First-principles data

| compound | case | method | remark | energy referenced to hydrogen adsorbed on the surface [eV] |
|---|---|---|---|---|
| subsurface interstitial H under the Mo(111) surface | the most weakly bound atom of an adsorbed layer of 9.7 H atoms/nm² (5 per cell), with the others left on the surface, most stable site up to 2.15 Å deep | BEEF-vdW on rescaled rev-vdW-DF2 geometries | the same calculation in rev-vdW-DF2 missed its lab check on pure metals | 0.95 |